First-principles data

We ran PBEsol on the band of the O-H stretch of weakly hydrogen-bonded OH bonded to Si (one mode per cell) at the reacting site before the step O-HfCl3* + H → O-HfCl2* + HCl (earlier: HfCl4 binds at O-H and loses Cl as HCl) on OH-terminated α-cristobalite SiO2(101) with 4.9 single Si-OH groups per nm² (1.6 nm² cell) and found that its average interatomic distance in the bonds that stretch is 0.979 angstrom.